First-principles data

formula  space group  system  functional  remark  result
Ru  P6₃/mmc  Ni solute atom at an Ru lattice site near the I2 SF on (0001)  DFT (r2SCAN)  not checked against measurements  segregation energy at the site closest to the fault plane (negative = bound) -0.217 eV
Mo  Im3̄m  N interstitial at the (112) CTB  RPBE on r²SCAN geometries  not checked against measurements; may not be converged with the cell's size  segregation energy at the lowest-energy site in the fault (negative = bound) -1.267 eV
Cu  Fm3̄m  Sc_Cu at the (111) intrinsic stacking fault  PBEsol on r²SCAN geometries  not checked against measurements  segregation energy at the site closest to the fault plane (negative = bound) -0.045 eV
SiC  F4̄3m  S substituting for Si at an extrinsic stacking fault (ESF) on (111), net charge 0 e  PBEsol on r²SCAN geometries  not checked against measurements; a lower structure may be missing  segregation energy at the site closest to the fault plane (negative = bound) 0.133 eV; segregation energy at the lowest-energy site near the fault (negative = bound) 0.106 eV
Sc-terminated ScSi(010) with one Si atom 2.1 Å below the surface replaced by B  -  axes c < a < b  rev-vdW-DF2  this method missed its lab check on pure metals; run without spin, though it may be magnetic; reference state: run without spin, though it may be magnetic  seg. energy (ref. like site at depth 5.4 Å, negative favors this site) -0.02 eV
W replacing one Si atom at a depth of 0.6 Å in Ni-terminated δ-Ni₂Si(100)  -  axis convention b < a < c  rev-vdW-DF2  this method missed its lab check on pure metals; reference state: metastable, as a structure with a displaced host atom lies lower  seg. energy (ref. like site at depth 3.5 Å, negative favors this site) -0.07 eV
GaN (gallium nitride)  P6₃mc  Be_Ga at the (112̄0) prismatic stacking fault, displacement vector 1/2[11̄01], charge state -1  DFT (r2SCAN)  not checked against measurements  segregation energy at the site closest to the fault plane (negative = bound) -0.073 eV
CoSi(100) slab with one F atom substituted at the Co site 0.1 Å below its Co/Si-terminated surface  -  F displaced from the lattice site after relaxation  r²SCAN+rVV10 on rescaled rev-vdW-DF2 geometries  the same calculation in rev-vdW-DF2 missed its lab check on pure metals; the slab may have a lower magnetic state; metastable, as the impurity lies lower away from the site  seg. energy (ref. like site at depth 4.3 Å, negative favors this site) -4.14 eV
InSb (indium antimonide)  F4̄3m  C_In at the (111) intrinsic stacking fault, net charge +1 e  HSE06 on r²SCAN geometries (VASP)  not checked against measurements; the reference site may not be converged; uncertain by about 0.005 eV from the potential step across the fault  dopant segregation energy at the site closest to the fault plane, taken from the side of the polar fault with the lower dopant energy, negative values meaning segregation is favored -0.006 eV; dopant segregation energy at the most favorable site near the fault, taken from the side of the polar fault with the lower dopant energy, negative values meaning segregation is favored -0.011 eV
InP (indium phosphide)  F4̄3m  Al_In at the (111) CTB, rotation twin, q = 0  r²SCAN (VASP)  not checked against measurements  segregation energy at the site closest to the fault plane (negative = bound) 0.016 eV; segregation energy at the lowest-energy site near the fault (negative = bound) -0.003 eV
Al3Sc  Pm-3m  Al on Sc's site at the coherent twin boundary on (111), a mirror twin  PBEsol on rescaled r²SCAN geometries (VASP)  not checked against measurements  segregation energy at the site closest to the fault plane (negative = bound) -0.118 eV
GaAs  F-43m  Be on Ga's site at the intrinsic stacking fault on (111), charge -1  HSE06 on r²SCAN geometries (VASP)  not checked against measurements; uncertain by about 0.005 eV from the potential step across the fault  dopant segregation energy at the site closest to the fault plane, taken from the side of the polar fault with the lower dopant energy, negative values meaning segregation is favored 0.038 eV; dopant segregation energy at the most favorable site near the fault, taken from the side of the polar fault with the lower dopant energy, negative values meaning segregation is favored 0.015 eV
ZnO  P63mc  Ag on Zn's site at the I2 stacking fault on (0001), charge -1  HSE06 on r²SCAN geometries  not checked against measurements  dopant segregation energy at the site closest to the fault plane, taken from the side of the polar fault with the lower dopant energy, negative values meaning segregation is favored -0.021 eV; dopant segregation energy at the most favorable site near the fault, taken from the side of the polar fault with the lower dopant energy, negative values meaning segregation is favored -0.029 eV
WSi₂ (tungsten silicide)  I4/mmm  vacancy on the Si sublattice at the (110)-plane stacking fault, displacement vector 1/4[11̄1]  PBEsol on r²SCAN geometries  not checked against measurements  segregation energy at the site closest to the fault plane (negative = bound) -0.722 eV
Hf in place of one Si atom in the top plane of the Si-terminated MnP-type RhSi(011) surface  -  axis convention b < a < c  rev-vdW-DF2  this method missed its lab check on pure metals; reference state: a whole plane shifted sideways, so it may depend on the slab's size  seg. energy (ref. like site at depth 4.2 Å, negative favors this site) -0.67 eV
Ge  Fd3̄m  Al substituting for Ge at an extrinsic stacking fault (ESF) on (111), net charge -1 e  HSE06 on r²SCAN geometries (VASP)  not checked against measurements  segregation energy at the site closest to the fault plane (negative = bound) 0.005 eV; segregation energy at the lowest-energy site near the fault (negative = bound) 0.002 eV